Crystal & Symmetry & System & Method & Remark & Result \\
\hline
cubic antiperovskite BiCa$_3$N & - & - & strained cells' stresses (r2SCAN) & - & longitudinal modulus used as AMSET input 128 GPa \\
InPSi$_2$ & Pmn2$_1$ & - & DD-RSH-CAM with spin-orbit coupling & - & calculated lowest direct band-to-band transition energy minus band gap in DD-RSH-CAM 0.00 eV \\
P4Se3 & Pnma & - & r2SCAN+rVV10 & - & formation energy -0.03 eV per atom \\
AcMg$_2$Si$_2$ & P4/mmm & spin-orbit: if heavy & the Boltzmann equation for a metal (on r2SCAN's electron-phonon coupling, with PBEsol's spin-orbit correction) & - & resistivity due to phonon scattering at 300 K, calculated with the r2SCAN functional and any correction for spin-orbit interaction 21.00 μΩ·cm; phonon-limited resistivity at 300 K along the most conductive direction (r2SCAN, with any spin-orbit correction) 17.70 μΩ·cm; r2SCAN electrical resistivity anisotropy ratio (max/min, including any SOC correction) 1.89; electron mean free path λ at 300 K (r2SCAN, with any SOC correction) 11.8 nm; Drude relaxation time at 300 K (r2SCAN, with any spin-orbit correction) 15.4 fs; line resistivity at 8 nm linewidth and 300 K (square cross-section, r2SCAN with any spin-orbit coupling correction) 43.4 μΩ·cm \\
CaYRh4 & F-43m & spin-orbit: if heavy & r2SCAN with the coupling to phonons & - & electronic heat capacity coefficient calculated with r2SCAN, after any correction for spin-orbit interaction 12.54 mJ/(mol K²) \\
CaHf$_2$LuN$_4$ & Imma & - & r2SCAN meta-GGA & - & bulk modulus K 211 GPa \\
Lu2ZnGaGeAsO2 & R3m & - & r2SCAN meta-GGA & - & magnetization M 0.00 Bohr magnetons per atom \\
Ca$_2$O$_8$Sn$_3$ & R$\bar{3}$m & - & r2SCAN meta-GGA & - & D$_{calc}$ 5.18 g/cm³; formation energy with respect to competing phases 27 meV per atom; E$_{coh}$ 5.15 eV per atom \\
F$_4$Ga$_2$O & P2$_1$/c & temperature: 300 & Boltzmann equation in PET-MAD, on a structure that the potential relaxed and DFT didn't & - & average κ$_L$ at 300 K (MLIP, BTE) 4.59 W/m·K; phonon thermal conductivity in the direction of highest conductivity at 300 K from Boltzmann transport calculations with an ML potential 5.47 W/m·K; LTC in the most thermally resistive direction at 300 K from the phonon Boltzmann equation with MLIP force constants 3.34 W/m·K; ratio of largest to smallest principal lattice thermal conductivity at 300 K from the phonon Boltzmann equation with a machine-learnt potential 1.64; directionally averaged lattice thermal conductivity κ$_L$ of the isotopically pure crystal at 300 K from the phonon BTE with an ML potential 4.60 W/m·K; average fractional linewidth Γ/ω at T = 300 K from the phonon BTE with an ML potential 2.30 % \\
B$_2$O$_6$VZr & R$\bar{3}$ & - & HSE06 hybrid DFT & - & calculated lowest direct bandgap 2.56 eV \\
Ba$_2$F$_{34}$Mg$_{11}$Sb$_2$Tl$_2$ & P$\bar{1}$ & - & r2SCAN meta-GGA & - & bulk modulus K 61 GPa \\
AlCNSi(01$\bar{1}$3) surface & P3m1 & - & r2SCAN meta-GGA & may be polar & surface energy 3.05 J/m^2 \\
As$_2$Ga$_{12}$Se$_{13}$Zn & Cm & - & r2SCAN meta-GGA & - & D$_{calc}$ 4.98 g/cm³; formation energy with respect to competing phases 20 meV per atom; E$_{coh}$ 3.31 eV per atom \\
Ti8O5N3F8 & P4/mmm & - & r2SCAN meta-GGA & - & calculated band gap 0.00 eV \\
CuP$_2$Ta & I$\bar{4}$2d & - & r2SCAN meta-GGA & - & magnetization M 0.00 Bohr magnetons per atom \\
Nb$_2$S$_9$Ti & P2$_1$/m & - & r2SCAN meta-GGA & - & middle principal plasma frequency normalised by the highest 0.38; total solar absorptance of a smooth, flat surface 58 %; visible light transmission (VLT) at 10 nm film thickness 57 %; localized surface plasmon resonance quality factor −ε$_1$/ε$_2$ at 633 nm 0.00; spectral reflectance at 633 nm 38 %; variation of reflectance R with polarisation at 633 nm 24 points \\
Mn$_4$NiO$_5$ & R$\bar{3}$m & - & r2SCAN+U & - & formation energy -1.82 eV per atom \\
Ga$_5$P$_3$Se$_3$ & Pc & - & HSE06 hybrid DFT & - & calculated lowest direct bandgap 2.05 eV \\
BaO$_6$PbPoZr(101) surface & C2/c & - & r2SCAN meta-GGA & - & surface energy 0.55 J/m^2 \\
Co2AlRh3S8 & R3m & (11-23) surface & r2SCAN+rVV10 & - & surface energy 1.11 J/m^2 \\
CoScTe & F$\bar{4}$3m & compare: mixture & RPBE against the same mixture relaxed again & - & E$_{RPBE}$(compound) − E$_{RPBE}$(competing-phase mixture) 81 meV per atom \\
TlBa2PbO6 & C2/m & - & r2SCAN meta-GGA & - & calculated band gap 0.00 eV \\
NiCuP4 & P2/m & - & r2SCAN meta-GGA & - & formation energy -0.16 eV per atom \\
Fe$_2$GaMn & Fm$\bar{3}$m & - & OFR2 & - & D$_{calc}$ 8.86 g/cm³; D(E$_F$) 0.30 per eV per atom \\
Mg3Al8Si3P14 & Pm & - & GGA-PBEsol & - & atomic volume 20.6 A^3/atom \\
InO$_8$SbSn$_2$ & C2/m & - & r2SCAN meta-GGA & - & bulk modulus K 198 GPa \\
AuNTi$_3$ & Pm$\bar{3}$m & - & GGA-PBEsol & the magnetic order is undecided & largest local moment 0.10 μB; saturation magnetic polarisation J$_s$ 0.08 T; magnitude of the spin polarisation P at the Fermi energy 34 %; magnetic energy difference ΔE = E$_{other}$ − E$_{FM}$ (lowest-energy other order) 1 meV per magnetic atom \\
MoP$_2$S$_2$ & P3m1 & temperature: 300 & HSE06+D3 & - & lattice thermal conductivity along the most conductive direction at 300 K from the Boltzmann transport equation with HSE06 68.53 W/m·K; orientation-averaged phonon thermal conductivity at 300 K excluding phonon-isotope scattering (BTE with the HSE06 hybrid functional) 49.81 W/m·K; four-phonon scattering fraction for heat-carrying phonons at 300 K (BTE, HSE06) 8.5 %; phonon mean free path at 50% cumulative lattice thermal conductivity at 300 K (BTE, HSE06) 72.3 nm; lattice thermal conductivity along the a axis at 300 K from the Boltzmann transport equation with HSE06 68.53 W/m·K; κ$_{ph}$,b (300 K, HSE06 BTE) 68.53 W/m·K \\
InTa2O4F3 & P4mm & - & r2SCAN meta-GGA & - & D$_{calc}$ 6.24 g/cm³; formation energy with respect to competing phases 113 meV per atom; E$_{coh}$ 6.12 eV per atom \\
BeCd$_2$S$_4$Zn & I$\bar{4}$ & - & r2SCAN+rVV10 & - & formation energy -0.93 eV per atom \\
Mg$_3$NiO$_4$ & I4/mmm & - & r2SCAN+U+rVV10 & - & bulk modulus K 179 GPa \\
Bi$_2$F$_4$Hg$_2$O$_4$Ta & P2$_1$/c & - & r2SCAN+rVV10 & - & calculated band gap 0.00 eV \\